Formula, Symmetry, Case, Functional, Result
NbNiCuIn, F-43m, -, r2SCAN, lowest optical phonon frequency at Γ (imaginary shown as negative) 134.8 cm-1
KAuC₂, "P4₂/mmc, no. 131", -1.2% biaxial strain in the (001) plane, PBEsol, lowest optical phonon frequency at Γ (imaginary shown as negative) 25.34 cm-1; mean high-frequency relative permittivity 4.446; long-wavelength index of refraction (isotropic average) 2.108; birefringence n∥ − n⊥ relative to the optic axis -0.452